Simulation summary

| Formula | System | Functional | Remark | Result |
|---|---|---|---|---|
| amorphous indium gallium zinc oxide with an atomic ratio of In:Ga:Zn = 2:1:2 | O atom (bonded to 2 In and 1 Ga; 3.02 Å from the defect) at an O vacancy holding one H (charge -1; as H on metal; the missing O was bonded to 1 In, 1 Ga and 1 Zn; nearest metals Ga at 1.8 Å, Zn at 1.9 Å, Zn at 2.5 Å, In at 2.7 Å and Ga at 3.6 Å) | DFT-r2SCAN | not checked against measurements; a learned potential made the glass; it may ionize in a larger cell; metals trap two of the electrons, and in HSE06 such forms are almost never as stable as charge +1; without the cell's charged background, about 0.2 eV higher per unit of positive charge; with the core hole its sign may differ | initial-state chemical shift of the O 1s binding energy from its mean in the defect-free film 0.08 eV; initial-state O 1s core-level binding energy shift relative to the same atom in the defect-free structure -0.44 eV |
| β-Si3N4(0001) with 6.0 NH2 and 6.0 NH per nm² | N atom (in Cl4H3N2Si2; bonded to H, N and Si; accepting an H bond from N) of the adsorbed product of the step N-Si(SiCl3)Cl2* + N2H4 → N-Si(SiCl3)Cl(NHNH2)* + HCl (earlier: Si2Cl6 binds at N-H and loses Cl as HCl; SiCl3 = trichlorosilyl), coverage 0.67 per nm² | r²SCAN ΔSCF on r²SCAN+rVV10 geometries | its lab check passed, but had no case like this; the product may have lower forms | EB(N 1s) (adsorbate-free surface E_vac = 0, calibrated to one experimental line) 403.79 eV; N 1s core-level shift with respect to the substrate line 3.37 eV; initial-state N 1s chemical shift referenced to the substrate signal 2.51 eV; N 1s final-state shift vs. the substrate line 0.86 eV |
| Ti substituting for Al at the coincidence interface of RhAl(110) with O-terminated α-quartz SiO2(0001) | one solute atom per 1.25 nm², matched at 10:6 surface cells, rotated by 0°, SiO2 strained by 0.9% and -1.1% | DFT-PBEsol | not checked against measurements; an idealized interface, with no sites tried inside the SiO2; the partner has distorted | solute binding energy at the most stable site relative to a substitutional site in bulk RhAl, negative if bound -0.79 eV |
| gaseous Zn(OSiH3) | name: (siloxo)zinc | binary-encounter-Bethe (BEB) theory on G0W0 levels//ωB97X-D3(BJ) | not checked against measurements | electron energy at the peak of the ionisation cross section 80 eV |
| baddeleyite (ZrO2) | scandium substituting for zirconium next to lanthanum substituting for zirconium (Sc_Zr–La_Zr), charge -1, spin 1/2, about C1 symmetry, nucleus: La with 7 O at 2.25 to 2.48 Å, part of the defect, 2.37 Å from the atom with the most spin | PBEsol on HSE06 geometries | this charge is never the stable one; the isotropic part lacks core polarization | ¹³⁹La Fermi contact hyperfine coupling 111 MHz; ¹³⁹La dipolar hyperfine term A_dip (A∥ = A_iso + 2A_dip) 40.0 MHz |
| oxidation in aqueous solution of the Si-Si bond in Si(OH)2-Si on an edge of a ten-silicon-atom cage capped with H, mimicking a (100) face, by H2O2 together with F⁻ ions | 1 mol dm⁻³ preassociated etchant, 3 further water molecules treated explicitly, oxidation in more than one elementary step | ωB97M-V/SMD//B3LYP-D4 | this method missed its lab check | relative electronic energy of the pre-reactive complex (separated reactants set to zero) -62.1 kJ/mol; electronic energy of TS1 (Si–F bond formation) relative to the isolated reactants -32.6 kJ/mol; electronic energy ΔE of the first intermediate (an adduct) with the separated reactants as zero -53.8 kJ/mol; electronic energy change from the separated reactants to the second transition state, in which the Si–Si bond is cleaved -40.0 kJ/mol; electronic energy ΔE of intermediate 2 (after bond scission, with a new group bound to the centre) referenced to the free reactants -56.6 kJ/mol; electronic energy of the third transition state relative to the separated reactants (Si-O forms, O-O breaks and 2 H transfers) 2.6 kJ/mol |
| fluorite CaF2 | zirconium substituting for calcium (Zr_Ca) | DFT-r2SCAN | - | net atomic charge of Zr from Bader analysis, defect charge state -2 0.62 e |
| gas-phase ion-pair formation e⁻ + BCl2(hfac) → BCl(hfac)⁺ + Cl⁻ + e⁻ | hfac: hexafluoroacetylacetonato | ωB97M-V//ωB97X-D3(BJ) | not checked against measurements | thermodynamic threshold energy at 0 K 6.91 eV |